Simulation summary

the first intermediate in the aqueous cleavage of the Si-N bond of Si(NH2)3-NH2 (a cluster model of silicon nitride) by F⁻ with NH4⁺ (3 further explicit waters, etchant at 1 mol/L, its parts already together, associative path; at this point: adduct) was studied in ωB97M-V/SMD//B3LYP-D4, where its Si–N(leaving group) Wiberg bond index equals 0.73, its partial charge on the central Si from IAO population analysis equals 1.77 e, its intrinsic atomic orbital (IAO) charge of the departing nitrogen equals -1.01 e and its new-bond Si–F Wiberg index equals 0.48.

An O vacancy (charge +1) in amorphous In-Ga-O with In:Ga = 1:1 was studied in HSE06 on r2SCAN geometries (remark: not checked against measurements; a learned potential made the glass; such forms are almost never the stable ones; some sites may ionize in a larger cell; some sites aren't minima in HSE06), where its rms width of the whole ESR spectrum from In, Ga and H hyperfine splittings (mean of 26 sites) equals 235.9 mT, its minimum standard deviation of the full EPR spectrum due to In, Ga and H hyperfine coupling among 26 sites equals 48.1 mT, its greatest overall electron spin resonance rms line width due to In, Ga and H hyperfine structure among 26 sites equals 819.3 mT and its 1σ spread among 26 sites in the standard deviation of the whole electron spin resonance pattern due to indium, gallium and hydrogen hyperfine splittings equals 208.5 mT.